Formula	Case	Method	Remark	Nuclear quadrupole coupling constant C_Q of ⁷¹Ga [MHz]
amorphous InGaZnO₄	Ga atom (bonded to 4 O; 2.42 Å from the defect) at interstitial H (charge +1; as a hydroxyl; nearest metals Zn at 2.3 Å, Ga at 2.4 Å, Zn at 2.8 Å, In at 3.0 Å and Ga at 3.1 Å)	LAK on r2SCAN geometries	such values missed their lab check; a learned potential made the glass; the structure isn't a minimum in HSE06; includes a lasting rearrangement of the glass	-2.1